Within HSE06, the V$_{O}$-V$_{O}$ associate in corundum (aluminum oxide) (charge -1, spin 1/2, about Ci symmetry, nucleus: Al with 5 O at 1.88 to 2.01 Å, 2.82 Å from the atom with the most spin, mean of 2 alike) (remark: the isotropic part lacks core polarization) is found to have a ²⁷Al principal hyperfine constant A$_{ii}$ (smallest in magnitude) of 433 MHz, a ²⁷Al principal hyperfine constant A$_{ii}$ (middle in magnitude) of 433 MHz and a largest-magnitude principal component of A(²⁷Al) of 476 MHz.